HISS run on Na2FeSe2 [Ibam], neutral Se vacancy, 30-atom cell (remark: not the ground state) finished: net spin magnetic moment per cell = 22 μB, maximum site-projected spin moment = 3.552 μB
DFT-PBEsol run on BaPtAuBi₂, (100)-oriented film, about 10 Å thick, orientation given in the ordered crystal's axes, with antimony in place of the outermost bismuth finished: average DOS within approximately ±0.2 eV of the Fermi level = 0.412 states/eV per atom
DFT-r2SCAN run on Nb₂CrRuN₂ [P4mm], neutral vacant N site (next to 1 Cr and 5 Nb), simulation box of 24 atoms finished: average DOS within approximately ±0.4 eV of the Fermi level = 0.546 states/eV per atom, near-E_F spin polarization = 27.24 %, net spin magnetic moment per cell = 6.373 μB, maximum site-projected spin moment = 2.522 μB
PBEsol+DMFT run on MnTe2S6 [C2/m], sheet, 2 layers finished: largest lasting magnetic moment of any d shell in the paramagnetic regime = 3.193 μB, largest instantaneous d-shell moment m_inst = 3.421 μB
r²SCAN+rVV10 run on Ga₄Se₃Te₃ [Cm] (remark: doubtful) finished: directional harmonic mean hole mass ⟨1/m_h*⟩⁻¹ = 0.889 m0
DD-RSH-CAM run on AgNCO [P21/m], S substituting for O, 1 in 8 finished: theoretical largest eigenvalue gap in the neighborhood of the Fermi level = 3.945 eV, theoretical highest occupied to lowest unoccupied eigenvalue gap = 3.945 eV
DFT-PBEsol run on PtPd₉Au₂ [P4/mmm], Cu replacing Pd (site 2 of 4), 1-in-18 replacement finished: average DOS within approximately ±0.4 eV of the Fermi level = 1.402 states/eV per atom
r²SCAN+D3(BJ) run on cadmium dichloride [R3̄m], two-dimensional crystal, 3-layer finished: average nearest-neighbour interatomic distance = 2.643 Å, thickness between the outermost atoms = 14.65 Å, average interlayer spacing = 5.877 Å
TM run on CeTeCl [P4/nmm] finished: theoretical E_g = 0.00 eV
r²SCAN+SOC run on ruthenium dinitride [Pnnm] finished: average DOS within approximately ±0.4 eV of the Fermi level = 0.428 states/eV per atom
PET-OMat-S (machine-learned potential) run on Ti2RhC [R-3m], B substituting for C, 1 in 7 finished: substitution energy = 1.20 eV
DFT-HSE06 run on MgCrGaS₄ [Imma], As replacing S (next to 1 Cr, 2 Ga and 1 Mg), 1-in-16 replacement (remark: doubtful) finished: net spin magnetic moment per cell = 11 μB
rev-vdW-DF2 run on LuB2C2 [P4/mbm], N substituting for C, 25% N finished: average DOS within approximately ±0.4 eV of the Fermi level = 0.173 states/eV per atom
vdW-DF-C09 run on MoInO₄ [Cmmm], (010) surface plane, 6.8 Å thick layer (remark: doubtful: it includes the strain energy of another functional's geometry) finished: surface energy = 0.80 J/m²
DFT-r2SCAN run on LaPdZnGe2 [I-4m2] finished: average DOS within approximately ±0.4 eV of the Fermi level = 0.245 states/eV per atom
PBEsol+DMFT run on L12 VPt₃, (311) surface plane, 4.7 Å thick layer finished: largest lasting magnetic moment of any d shell in the paramagnetic regime = 0.585 μB, largest instantaneous d-shell moment m_inst = 1.968 μB, mass enhancement factor = 1.312
DFT (LDA) run on Ni₃Cu [P4/mmm] finished: net magnetic moment μ = 0.38 μ_B/atom
DFT-PBEsol run on In₂GaP₂Sb [I4̄m2] finished: heat of formation = -0.14 eV per atom
r²SCAN+rVV10 run on strontium tungsten oxide [C2/c], vanadium replacing Sr, 1-in-4 replacement finished: theoretical largest eigenvalue gap in the neighborhood of the Fermi level = 2.677 eV, theoretical highest occupied to lowest unoccupied eigenvalue gap = 1.536 eV
DFT-PBEsol run on YRu₄Sn₆ [I4̄2m], (001) surface plane, 9.8 Å thick layer finished: surface energy = 1.62 J/m²
DFT-PBEsol run on dicobalt nitride [Pbcn], neutral Co-on-N antisite, 24-atom host supercell, N-rich regime finished: E_form = 4.02 eV
DFT-PBEsol run on fergusonite LuNbO4 [C2/c], Gd substituting for Lu, 1 in 4 finished: unit-cell edge length a = 6.973 Å, unit cell dimension b = 10.84 Å, lattice parameter c = 5.042 Å, mean distance between the dopant and its 8 nearest neighbours = 2.357 Å, per-atom volume change ΔV/V_0 = 1.550 %
r²SCAN+rVV10 run on Na₂Li₂RuO₄ [C2/m], Zn replacing Li, 1-in-6 replacement (remark: not the ground state) finished: net spin magnetic moment per cell = 5 μB, maximum site-projected spin moment = 1.093 μB
DFT-PBEsol run on NaAlAsO4F [C2/c] finished: theoretical minimum direct energy gap = 3.595 eV
DFT-r2SCAN run on TaMo [P4mm], neutral Mo vacancy (next to 9 Mo and 5 Ta), 24-atom cell finished: mean radial displacement of the defect's first coordination shell (positive outward) = -0.013 Å, maximum atomic displacement in the host lattice = 0.031 Å
DFT-r2SCAN run on MgTiAuAg [F-43m], Cu substituting for Ag, 1 in 8 finished: substitution energy = -0.07 eV
rVV10 run on molybdenum(IV) telluride [P6̄m2], two-dimensional crystal, 4-layer finished: average electron effective mass = 0.58 m0
DFT-HSE06 run on Ba₂CaFeO₆ [Fm3̄m] finished: maximum site-projected spin moment = 2.642 μB
EAM (force field) run on PdNiCu₂ [R3̄m], (112̄0) surface plane, 3.9 Å thick layer finished: surface energy = 1.81 J/m²
DFT (LDA) run on ZrSnS₄ [Pmn2₁], two-dimensional crystal, 2-layer finished: ionisation energy = 6.71 eV
r²SCAN+SOC run on BaCaIrGa [R3m], neutral Ga-on-Ir antisite, 28-atom cell finished: average DOS within approximately ±0.4 eV of the Fermi level = 0.749 states/eV per atom
r²SCAN+SOC run on MAX-phase V₂GaC, (101̄0) surface plane, 5.0 Å thick layer finished: average DOS within approximately ±0.2 eV of the Fermi level = 0.668 states/eV per atom